Simulation summary

Crystal; Space group; System; Method; Result
Sn2LaKO6; Amm2, no. 38; -2% isotropic strain within the (010) plane; PET-OMat-S (machine-learned potential); "strain energy per atom 10.26 meV/atom; mean biaxial stress (tension positive) -6.119 GPa"
Co3IrSi4; R3, no. 146; +1% strain applied along the [0001] axis; GFN1-xTB (tight binding); "strain energy per atom 0.606 meV/atom; uniaxial normal stress (compression negative) 1.489 GPa"
beta-Si3N4; P63/m; +6.75% shear strain between [0001] and [11-20]; PET-OMAD-S (machine-learned potential); "strain energy per atom 13.62 meV/atom; σ_shear 6.340 GPa"
TiVP2; Imm2; +0.8% biaxial strain in the (010) plane; DFT (LDA); "strain energy per atom 1.246 meV/atom; mean biaxial stress (tension positive) 1.822 GPa"
HfO2; P42/nmc, no. 137; -1.2% isotropic strain within the (001) plane; PET-MAD-S 1.6+D3(BJ) (machine-learned potential); "strain energy per atom 6.196 meV/atom; mean biaxial stress (tension positive) -7.635 GPa"
Li4AsH; I41/a, no. 88; -1.5% strain applied along the [001] axis; PET-MAD-S 1.6+D3(BJ) (machine-learned potential); "strain energy per atom 0.726 meV/atom; uniaxial normal stress (compression negative) -1.036 GPa"
Tl2ClI; Amm2; -2.4% biaxial strain in the (001) plane; rev-vdW-DF2; "strain energy per atom 5.854 meV/atom; mean biaxial stress (tension positive) -1.058 GPa"
SiGe; Cm, no. 8; +1.6% equibiaxial strain in (001), other strain components zero; Tersoff (force field); "strain energy per atom 7.173 meV/atom; mean biaxial stress (tension positive) 3.260 GPa"
Ga3In4P2As5; R3m, no. 160; +2.4% isotropic strain within the (0001) plane; DFT (PBE); "strain energy per atom 10.21 meV/atom; mean biaxial stress (tension positive) 2.546 GPa"
Sn2GeSi; Pmm2, no. 25; +3% isotropic strain within the (001) plane; DFT (LDA); "strain energy per atom 14.49 meV/atom; mean biaxial stress (tension positive) 2.763 GPa"
ZnTe; F-43m; +1% biaxial strain in the (111) plane; DFT (PBE); "strain energy per atom 1.526 meV/atom; mean biaxial stress (tension positive) 0.898 GPa"
YAlO3; R32; -3% uniaxial strain along [0001], other dimensions held; DFT (PBEsol); "strain energy per atom 7.802 meV/atom; uniaxial normal stress (compression negative) -7.075 GPa"
Zn3S2Se; P3m1, no. 156; +3.6% equibiaxial strain in (0001), other strain components zero; MACE-MPA-0 (machine-learned potential); "strain energy per atom 24.22 meV/atom; mean biaxial stress (tension positive) 4.608 GPa"
VAgK2Se4; Fddd, no. 70; -3% equibiaxial strain in (001), other strain components zero; DFT (PBEsol); "strain energy per atom 10.64 meV/atom; mean biaxial stress (tension positive) -2.176 GPa"
NiCoO2; R-3m, no. 166; -2.4% isotropic strain within the (0001) plane; rigid-ion Morse (force field); "strain energy per atom 13.01 meV/atom; mean biaxial stress (tension positive) -9.652 GPa"
Ag4Na4Se2TeS; I4mm, no. 107; -0.8% strain applied along the [100] axis; MACE-MPA-0 (machine-learned potential); "strain energy per atom 0.141 meV/atom; uniaxial normal stress (compression negative) -0.251 GPa"
K3TeF; Pm-3m, no. 221; +1.2% isotropic strain within the (001) plane; PET-OMat-S (machine-learned potential); "strain energy per atom 1.168 meV/atom; mean biaxial stress (tension positive) 0.501 GPa"
Al2BiLaO6; I-42m, no. 121; -0.75% isotropic strain within the (001) plane; DFT (PBE); "strain energy per atom 1.297 meV/atom; mean biaxial stress (tension positive) -2.287 GPa"
Fe3Pt4Ni5; Amm2; +1.5% biaxial strain in the (010) plane; EAM (force field); "strain energy per atom 4.651 meV/atom; mean biaxial stress (tension positive) 4.106 GPa"
YLaO3; P-3m1, no. 164; strained +1.12% in shear between [11-20] and [1-100]; DFT (PBE); "strain energy per atom 0.215 meV/atom; σ_shear 0.400 GPa"
WSeTe; -; 2D sheet, εxx = +2.25%, other strain components zero, x ∥ shortest lattice vector; DFT (LDA); "strain energy per atom 5.542 meV/atom; σ2D (uniaxial, tensile positive) 2.418 N/m"
Al4InP5; R3m, no. 160; +0.5% strain applied along the [0001] axis; GFN1-xTB (tight binding); "strain energy per atom 0.200 meV/atom; uniaxial normal stress (compression negative) 0.567 GPa"
YLuO3; P3m1; +0.8% uniaxial strain along [0001]; MACE-MPA-0 (machine-learned potential); "strain energy per atom 0.368 meV/atom; uniaxial normal stress (compression negative) 1.115 GPa"
Al2GaP2As; Imm2, no. 44; strained +4.5% in shear between [001] and [100]; GFN1-xTB (tight binding); "strain energy per atom 6.414 meV/atom; σ_shear 2.092 GPa"
Hf3Zr2TiN6; Cm; -1% uniaxial strain along [100]; MACE-MPA-0 (machine-learned potential); "strain energy per atom 1.405 meV/atom; uniaxial normal stress (compression negative) -3.947 GPa"
HfLi5P3; C2/c, no. 15; -2.4% isotropic strain within the (001) plane; DFT (PBE); "strain energy per atom 6.607 meV/atom; mean biaxial stress (tension positive) -2.515 GPa"
PdCoSi2; P21, no. 4; +1% equibiaxial strain in (001), other strain components zero; MACE-MPA-0 (machine-learned potential); "strain energy per atom 2.957 meV/atom; mean biaxial stress (tension positive) 3.631 GPa"
tetragonal SrC2; I4/mmm, no. 139; +1.5% strain applied along the [110] axis; DFT (PBE); "strain energy per atom 0.643 meV/atom; uniaxial normal stress (compression negative) 1.178 GPa"
Zn6SeS2Te3; P31m, no. 157; -0.8% isotropic strain within the (0001) plane; PET-OMat-S (machine-learned potential); "strain energy per atom 1.106 meV/atom; mean biaxial stress (tension positive) -0.885 GPa"
PtRbCsI6; F-43m, no. 216; -2.4% equibiaxial strain in (111), other strain components zero; DFT (PBEsol); "strain energy per atom 4.870 meV/atom; mean biaxial stress (tension positive) -0.898 GPa"
Sn2Sb2Te5; R3m, no. 160; -1% isotropic strain within the (0001) plane; DFT (LDA); "strain energy per atom 1.478 meV/atom; mean biaxial stress (tension positive) -0.743 GPa"
3C-SiC; F-43m, no. 216; -1% isotropic strain within the (111) plane; PET-OMat-S (machine-learned potential); "strain energy per atom 3.816 meV/atom; mean biaxial stress (tension positive) -5.977 GPa"